monoclinic ordered CaAl0.5Ga0.5TaO5 [C2, #5]
functional: r²SCAN
direction-averaged optical dielectric constant: 3.775
mean long-wavelength refractive index: 1.943

CdMg2O3 [P3m1]
functional: PBEsol
remark: doubtful
direction-averaged optical dielectric constant: 4.058
mean long-wavelength refractive index: 2.014

AgZnAsO4 [I-4], +1.5% biaxial strain in the (001) plane, other dimensions held
functional: HLE16
direction-averaged optical dielectric constant: 2.711
mean long-wavelength refractive index: 1.646
n_e − n_o: -0.048

trigonal Cd2HgZn3S6 [P3m1, #156], -2% isotropic strain within the (10-10) plane
functional: PBEsol
remark: doubtful
direction-averaged optical dielectric constant: 6.854
mean long-wavelength refractive index: 2.618

monoclinic K2ThSnS4 [P2/m, #10]
functional: r2SCAN+D3(BJ)-ATM
direction-averaged optical dielectric constant: 5.450
mean long-wavelength refractive index: 2.334

orthorhombic Sr2PbGeO4 [Pmm2, #25]
functional: r²SCAN
direction-averaged optical dielectric constant: 4.105
mean long-wavelength refractive index: 2.026

monoclinic CsBeBrCl2 [Cc, #9]
functional: EV93
direction-averaged optical dielectric constant: 2.537
mean long-wavelength refractive index: 1.593

monoclinic ordered Al0.25Ga0.75O [C2, #5]
functional: r2SCAN+D3(BJ)-ATM
direction-averaged optical dielectric constant: 4.255
mean long-wavelength refractive index: 2.063